A Ga atom (bonded to 4 O at 1.82 to 1.85 Å) in low-density amorphous structure of InGaZnO4 at 5.24 grams per cubic centimetre (defect-free quenched configuration #2) was studied in r²SCAN (remark: such values missed their lab check; a learned potential made the glass), where its quadrupole coupling C_Q of ⁷¹Ga equals -6.2 MHz and its field-gradient asymmetry η equals 0.66.